compound  symmetry  theory  result
V4Mo3Pt  P4/mmm  DFT (r2SCAN)  reflectance (450 nm) 61 %; reflectance (550 nm) 60 %; reflectance (633 nm) 64 %; reflectance (650 nm) 66 %
Cs2BiBr5  Pnma  r²SCAN+rVV10 shifted to the HSE06 gap  refractive index at 589 nm (along a) 2.07; refractive index at 589 nm (along b) 2.14; refractive index at 589 nm (along c) 2.14
Y2ScAl6  P6/mmm  DFT (r2SCAN)  field gradient Vzz (Y) -5.55 ×10²¹ V/m²; field gradient's asymmetry (Y) 0.00; field gradient Vzz (Sc) -2.25 ×10²¹ V/m²; field gradient's asymmetry (Sc) 0.00; quadrupole coupling size (Sc) 12.0 MHz; highest NQR line (Sc) 2.56 MHz
Ca2LaSb2  P-3m1  r²SCAN+rVV10  wavelength (dip in reflectance) 460 nm; reflectance (dip in reflectance) 30 %